CdGaSbSe [R3m], Te substituting for Sb, 1 in 13 by SOGGA11 (remark: doubtful) → substitution energy -0.1 eV
CaMgSn6 [P4/mmm], Hf substituting for Ca, 1 in 4 by PBEsol → substitution energy 1.3 eV
tetragonal In<sub>6</sub>GaBi [#123], In-site Pb (Pb<sub>In</sub>) (next to 4 Ga and 8 In), 1 in 24 by MS-B86bl (remark: doubtful: it includes the strain energy of another functional's geometry) → substitution energy 0.2 eV
wurtzite indium(III) nitride [#186], In-site Na (Na<sub>In</sub>), 1 in 24 by HSE06 (remark: doubtful: it includes the strain energy of another functional's geometry) → substitution energy 4.0 eV
orthorhombic Sc<sub>2</sub>S<sub>3</sub> (scandium sesquisulfide) [#70], Sc-site Ga (Ga<sub>Sc</sub>) (site 2 of 2), 1 in 16 by LDA (remark: doubtful: it includes the strain energy of another functional's geometry) → substitution energy 4.3 eV
triclinic ordered In<sub>0.5</sub>Ga<sub>0.5</sub>As<sub>0.375</sub>Sb<sub>0.625</sub> [#1], As-site P (P<sub>As</sub>) (site 2 of 2), 1 in 6 by LDA → substitution energy 0.0 eV
monoclinic ordered Ta<sub>0.25</sub>Nb<sub>0.75</sub>As<sub>0.5</sub>P<sub>0.5</sub> [#5], As-site Pb (Pb<sub>As</sub>) (site 2 of 2), 1 in 8 by r2SCAN → substitution energy 3.6 eV
Cd3ZnSe3Te [Pm], Hg substituting for Zn, 1 in 4 by PET-OMat-S (machine-learned potential) → substitution energy 0.9 eV
tetragonal MgLa<sub>2</sub>CoC [#123], C-site B (B<sub>C</sub>), 1 in 6 by r2SCAN → substitution energy 0.5 eV
orthorhombic Ag<sub>13</sub>In<sub>3</sub> [#38], In-site Sn (Sn<sub>In</sub>) (next to 11 Ag and 1 In), 1 in 6 by HSE06 → substitution energy 0.3 eV
tetragonal FeAuZn [#129], Fe-site Al (Al<sub>Fe</sub>), 1 in 8 by HSE06 → substitution energy -0.4 eV
BaNb4O6 [P4/mmm], Sn substituting for Nb (5-fold site), 1 in 16 by PBEsol → substitution energy 3.4 eV
tetragonal ReSTe [#119], Re-site Ce (Ce<sub>Re</sub>), 1 in 8 by PET-OMat-S (machine-learned potential) → substitution energy -1.3 eV
Mg3BN3 [P63/mmc], As substituting for Mg (4-fold site), 1 in 18 by r2SCAN+rVV10 → substitution energy 5.3 eV
tetragonal CaRhSi [#129], Si-site As (As<sub>Si</sub>), 1 in 8 by optB86b-vdW (remark: doubtful: it includes the strain energy of another functional's geometry) → substitution energy -0.1 eV
orthorhombic Ni<sub>5</sub>Al<sub>3</sub> [#65], Ni-site Pt (Pt<sub>Ni</sub>) (next to 6 Al and 7 Ni), 1 in 20 by LDA (remark: doubtful: it includes the strain energy of another functional's geometry) → substitution energy -0.5 eV
cubic PdZn<sub>7</sub> [#225], Pd-site Li (Li<sub>Pd</sub>), 1 in 4 by LDA (remark: doubtful: it includes the strain energy of another functional's geometry) → substitution energy 1.1 eV
trigonal Al<sub>6</sub>N<sub>5</sub>P [#157], P-site C (C<sub>P</sub>), 1 in 6 by r2SCAN+D3(BJ)-ATM → substitution energy 2.0 eV
hexagonal Ca<sub>3</sub>As<sub>2</sub>P [#189], Ca-site La (La<sub>Ca</sub>) (site 2 of 2), 1 in 18 by r2SCAN → substitution energy -0.4 eV
trigonal ordered Mg<sub>0.5</sub>Cd<sub>0.25</sub>Zn<sub>0.25</sub>O [#156], O-site N (N<sub>O</sub>) (next to 1 Cd and 3 Zn), 1 in 16 by PBEsol → substitution energy 4.3 eV
delta-Pd2Al3 [P-3m1], Lu substituting for Pd, 1 in 12 by HSE06 → substitution energy 3.6 eV
CuZnBi, Se substituting for Bi in a sheet, 1 in 8 by PBEsol → substitution energy -0.6 eV
orthorhombic Sr<sub>2</sub>NiSi<sub>3</sub> [#25], Ni-site Cu (Cu<sub>Ni</sub>), 1 in 4 by MACE-MPA-0 (machine-learned potential) → substitution energy 0.2 eV
UO<sub>2</sub>F<sub>2</sub> (uranyl difluoride), F-site H (H<sub>F</sub>) in a sheet, 1 in 14 by r2SCAN → substitution energy 4.7 eV